{"formula": "orthorhombic CuSe2(010)/cubic InP(110) interface", "xc": "r²SCAN+rVV10", "shortest distance across [Å]": 2.25, "interface dipole [eV]": 0.35}
{"formula": "orthorhombic NiSi(001)/cubic Cu2O(110) interface", "xc": "r²SCAN+rVV10", "shortest distance across [Å]": 1.72, "interface dipole [eV]": 0.74}
{"formula": "Cmcm Y3Ge4(001) on R-3m B6P(01-12)", "xc": "r²SCAN+rVV10", "shortest distance across [Å]": 2.08, "interface dipole [eV]": -0.71}
{"formula": "Fm-3m NbN(100) on F-43m SiGe(110)", "xc": "r²SCAN+rVV10", "shortest distance across [Å]": 2.62, "interface dipole [eV]": -2.08}
{"formula": "tetragonal MnIr(110)/cubic ZnSe(110) interface", "xc": "r²SCAN+rVV10", "shortest distance across [Å]": 2.49, "interface dipole [eV]": 0.42}
{"formula": "cubic LuMg(111)/monoclinic ZnV2O6(10-1) interface", "xc": "r²SCAN+rVV10", "shortest distance across [Å]": 1.93, "interface dipole [eV]": -2.34}
{"formula": "monoclinic MoO2(100)/orthorhombic K2PtS2(013) interface", "xc": "r²SCAN+rVV10", "shortest distance across [Å]": 2.53, "interface dipole [eV]": 0.98}
{"formula": "cubic ScAl3(100)/tetragonal GeO2(100) interface", "xc": "r²SCAN+rVV10", "shortest distance across [Å]": 1.77, "interface dipole [eV]": -1.79}
{"formula": "orthorhombic Ba2ZnBi2(010)/cubic BP(100) interface", "xc": "r²SCAN+rVV10", "shortest distance across [Å]": 2.77, "interface dipole [eV]": -2.98}
{"formula": "P21/m MoTe2(001) on P63/mmc MoS2(0001)", "xc": "r²SCAN+rVV10", "shortest distance across [Å]": 3.52, "interface dipole [eV]": -0.10}
{"formula": "tetragonal CoPt(100)/rhombohedral KTbS2(10-11) interface", "xc": "r²SCAN+rVV10", "shortest distance across [Å]": 2.29, "interface dipole [eV]": 1.28}
{"formula": "tetragonal TaO2(100)/trigonal GaPO4(0001) interface", "xc": "r²SCAN+rVV10", "shortest distance across [Å]": 1.98, "interface dipole [eV]": -0.46}